Calculated properties

When an N atom (bonded to 5 Ti at 2.13 to 2.21 Å and 1 Zr at 2.25 Å; in the electrode's outer plane) in a stack of metal-insulator-metal stack (amorphous ZrO2, TiN(001) electrodes) is calculated with PBEsol ΔSCF on r2SCAN geometries (remark: atoms' shifts narrowly missed their lab check; one small model of the interface; the stack has a lower, rebuilt form), the BE(N 1s) from the Fermi level after calibration against a single measured line is 397.35 eV, the N 1s chemical shift from the mean binding energy in the electrode interior is -0.04 eV, the initial-state contribution to the N 1s core-level shift relative to the mean line inside the electrode is -0.03 eV and the final-state component of the N 1s CLS (vs. mean line in the electrode interior) is -0.01 eV.
When the ligand transfer F* + Si(CH3)4 → CH3* + SiF(CH3)3, which hands CH3 to a top Zr atom (originally bonded to 5 F and 3 O) on fluorinated monoclinic ZrO2(-111), with 18.0 F per nm² (1.33 nm² cell) is calculated with HSE06-D3(BJ)//r2SCAN+rVV10 (remark: not checked against measurements; the starting site has a lower form; the surface is metastable, as it has a lower form), the E_ads of the reactant prior to reaction (more negative = stronger binding) is -0.50 eV and the energy change of reaction at infinite separation of reactants and products, using the lowest-energy form of the surface found is 0.62 eV.
We ran HSE06 on r2SCAN geometries on a Ga atom (bonded to 5 O; 3.67 Å from the defect) at interstitial H (charge -1; as H on metal; nearest metals In at 1.9 Å, In at 2.0 Å, Zn at 2.2 Å, Ga at 3.2 Å and Zn at 3.3 Å) in underdense amorphous InGaZnO4 of density 5.53 g/cm³ (remark: such values missed their lab check; a learned potential made the glass; usually not the lowest form at this charge) and found that its ⁷¹Ga quadrupole coupling constant (C_Q) is -23.9 MHz.
When polar orthorhombic (Pca21) ZrO2 with Si on 6.25% of the cation sites ((111) film at -1% biaxial strain, one quasi-random Zr30Si2O64 cell) is calculated with DFT (LDA) (remark: not checked against measurements), the cell parameter a is 5.228 Å, the unit-cell parameter b is 4.968 Å and the c-axis lattice parameter is 4.984 Å.
When Cd_i in CDO (SiCOH), CH3/Si = 2/3 (charge 0, mean over cells) is calculated with DD-PBE0 on r2SCAN geometries (remark: not checked against measurements; the glass is a bond-switching model), the Em for migration 10 Å away from the lowest-energy site is 0.64 eV.
When the homogeneous gas reaction RuO4 + NH3 → RuO2(NH2O)(OH) (addition route) is calculated with ωB97M-V//ωB97X-D3(BJ), the Eckart-barrier tunneling enhancement factor at the highest saddle point at 100 °C is 2.2, the Eckart-barrier tunneling enhancement factor at the highest saddle point at 200 °C is 1.6, the Eckart-barrier tunneling enhancement factor at the highest saddle point at 300 °C is 1.4 and the Eckart-barrier tunneling enhancement factor at the highest saddle point at 400 °C is 1.2.
When a single titanium atom adsorbed on the Si-terminated (111) facet of TiSi2 in the C54 phase (ideal cut, with a the shortest axis and c the longest) is calculated with r2SCAN + transition-state theory with r2SCAN vibrations (remark: this method missed its lab check on pure metals' adatoms; a lower path may exist; uses lower magnetic states in which it wasn't relaxed; another, rearranged cut of this plane is lower; the path runs obliquely to this direction), the log₁₀(D⊥ / cm² s⁻¹) of the defect at 300 °C, perpendicular to [-110] is -16.3, the lg(δD) for surface mass transport, δD in cm³/s, T = 100 °C, across [-110], stoichiometric crystal is -48.0, the lg(δD) for surface mass transport, δD in cm³/s, T = 300 °C, across [-110], stoichiometric crystal is -34.6 and the lg(δD) for surface mass transport, δD in cm³/s, T = 400 °C, across [-110], stoichiometric crystal is -30.9.
We ran r2SCAN+rVV10//rev-vdW-DF2 on CCHCH2CCCHCHC* → CCH2CHC* + CCHCHC* on Rh(211) (remark: the same calculation in rev-vdW-DF2 missed its lab check; the slab's lower magnetic state isn't used) and found that its forward barrier Ea,fwd, referenced to the adsorbed reactant is 1.55 eV.
We ran HSE06 on r2SCAN geometries on interstitial La in amorphous Ta2O5 (Fermi level at mid-gap) (remark: not checked against measurements; a learned potential made the glass) and found that its minimum-energy charge state q is 3 e.
When CH2CH2OH adsorbed on Ru(0001) precovered with 1.9 (EtCp) per nm² (1.59 nm² cell) is calculated with r2SCAN+rVV10//rev-vdW-DF2 (remark: the same calculation in rev-vdW-DF2 missed its lab check on clean surfaces), the formation energy referenced to gas-phase CH4, H2O and H2 is 1.43 eV.
When an O atom (bonded to 4 Zn; 3.46 Å from the defect) at an O vacancy (charge +2; the missing O was bonded to 2 In and 1 Zn; nearest metals Zn at 2.1 Å, In at 2.4 Å, In at 2.4 Å, Zn at 3.0 Å and In at 3.3 Å) in amorphous In-Ga-Zn oxide (In:Ga:Zn = 5:1:6) is calculated with HSE06 on r2SCAN geometries (remark: such values missed their lab check; a learned potential made the glass; includes a lasting rearrangement of the glass), the nuclear quadrupole coupling constant C_Q of ¹⁷O is 1.37 MHz.
We ran transition-state theory on HSE06-D3(BJ)//r2SCAN+rVV10 on the reaction O-[C6H11]* + HfCl4 → O-HfCl3* + [C6H11]Cl at a full inhibitor layer of 3-hexyne (bound by hexyne + H* → C6H11*; 2.8 per nm²), less one molecule per cell, on Cu2O(100) with 5.6 bridging OH per nm² (a model of copper's native oxide) (1.43 nm² cell, gas at 10 Pa) (remark: not checked against measurements; a higher saddle may lie on the way; a surface atom is drawn up, over an unknown barrier; an unconfirmed saddle; other bonds change too; with estimated vibrations) and found that its log10 of the site-normalized net reaction rate in s⁻¹ at 150 °C, with competing channels neglected is -32.1, its log10 of the site-normalized net reaction rate in s⁻¹ at 250 °C, with competing channels neglected is -24.8 and its log10 of the site-normalized net reaction rate in s⁻¹ at 350 °C, with competing channels neglected is -20.8.
We ran LC-ωPBE-D3(BJ)/SMD//B3LYP-D4 on the aqueous cleavage of the Si-O bond of Si(OH)2-O in the ring Si(OH)2O(SiH2O)3 (a cluster model of SiO2) by acid hydrolysis with H3O⁺ (3 further explicit waters, etchant at 1 mol/L, associative path) (remark: this method missed its lab check; probably too high, as the hydronium must stay beside the bond) and found that its free energy of the pre-reaction complex with respect to the isolated reactants at 25 °C is 39.0 kJ/mol, its Gibbs free energy of the first intermediate (adduct) relative to the separated reactants at 25 °C is 87.8 kJ/mol, its ΔG(IM2) relative to isolated reactants (adduct, T = 25 °C) is 86.8 kJ/mol, its Gibbs free energy of TS3 (Si-O bond cleavage and H transfer) relative to the separated reactants at 25 °C is 85.7 kJ/mol and its ΔG of the product complex vs. separated reactants (25 °C) is 56.7 kJ/mol.
When the reaction Al-O + CH3OH → Al-OCH3 + H-O of one molecule with one Al-O bond in amorphous Al2O3 (at one 1.81 Å bond picked as typical, with the attacked Al bonded to 4 O, and the leaving O to 4 Al at angles of 105°, 106° and 109° to the bond) is calculated with r2SCAN+rVV10 (remark: a learned potential made the glass; other bonds change too; includes a lasting rearrangement of the glass; a higher saddle may lie on the way), the ZPE correction to the barrier measured from the separated reactants (free gas and empty glass) is 0.10 eV.
We ran ωB97M-V//ωB97X-D3(BJ) on the reactant complex of the gas-phase ligand exchange WOCl4 + Al(N(CH3)2)3 → WO(N(CH3)2)Cl3 + Al(N(CH3)2)2Cl (singlet) (remark: not checked against measurements) and found that its enthalpy relative to the separated reactants at 298 K is -109.7 kJ/mol.
We ran r2SCAN-D4//ωB97X-D3(BJ) on dissociative ionization of gaseous SiCl3Br into SiCl3 + Br⁺ + 2 e⁻ by electron impact (remark: not checked against measurements) and found that its 0 K thermochemical limit for the reaction is 15.62 eV.
When the formation of HfH3⁺ by gas-phase elimination of atomic H from the rearranged molecular ion HfH4⁺ is calculated with ωB97M-V//ωB97X-D3(BJ) (remark: not checked against measurements), the dissociation energy at 0 K is 1.73 eV.
When the reaction [C4H7O]* + MoCl5 → Cl* + [C4H7O]MoCl4* at a full inhibitor layer of butanal (bound by butanal → C4H7O* + ½ H2; 5.9 per nm²), less one molecule per cell, on bare Mo(110) (1.54 nm² cell, gas at 10 Pa) is calculated with transition-state theory on rev-vdW-DF2//r2SCAN+rVV10 (remark: not checked against measurements; each molecule is taken to wait as the bound ion; from a constrained structure, not a true saddle; the adsorbed precursor is ionized, so this holds only at about one per cell; the rate leaves out the wait in a deeper state, so may be far too fast; the top may be a constrained point on the way into the layer; with estimated vibrations), the log10 k_fwd (k_fwd in s⁻¹, adsorbed reactant) at 400 °C is 8.7.
We ran r2SCAN with HSE06 band edges on an interstitial Pt atom in MgO (Fm-3m) (remark: a lower state may be missing; a further charge may be stable) and found that its lowest stable charge state q is 0.00 e.
We ran scalar-relativistic PBE0 on an isolated neutral Sc–Zn atom pair (lowest electronic state found, spin-unrestricted) (remark: unlike r2SCAN's) and found that its net number of unpaired spins at a separation of 0.45 Å is 1.
When H at an interstitial site in amorphous In-Ga oxide (In:Ga = 2:1 at. ratio) (180-atom sample no. 2) is calculated with HSE06 (relaxed in HSE06) + transition-state theory with r2SCAN prefactors (remark: a learned potential made the glass; the activation energy is too high, to judge by measurements), the log10 of the defect diffusion coefficient in cm²/s for charge state +1 at 100 °C is -16.9, the log10 of the defect diffusion coefficient in cm²/s for charge state +1 at 200 °C is -13.6, the log10 of the defect diffusion coefficient in cm²/s for charge state +1 at 300 °C is -11.5 and the log10 of the defect diffusion coefficient in cm²/s for charge state +1 at 400 °C is -10.1.
We ran HSE06-D3(BJ) on r2SCAN+rVV10 geometries on monolayer PtS2 on monolayer GaS (parallel, AbbA BcA stacking) (sites lettered from the bottom, anions in capitals, strained to a common lattice) (remark: not checked against measurements) and found that its ΔV (top vacuum − bottom vacuum) is -145.2 mV.
We ran DFT-r2SCAN on YCuIn (P-62m) and found that its unit-cell edge length a is 7.458 Å and its c-axis lattice parameter is 3.911 Å.
When a Hf atom (bonded to 5 O at 2.03 to 2.33 Å and 2 W at 3.04 to 3.18 Å; 2.6 Å into the monoclinic HfO2(010) from the electrode's outer plane) in a stack of monoclinic HfO2(010) between W(110) electrodes is calculated with PBEsol ΔSCF on r2SCAN geometries (remark: atoms' shifts narrowly missed their lab check; one small model of the interface; a final state screened by an electron from the metal, up to 1 eV under the poorly screened one; the oxide's binding energies are probably too high), the ΔBE (Hf 4f, Fermi-referenced solid minus vacuum-referenced HfF4 gas) is -9.24 eV.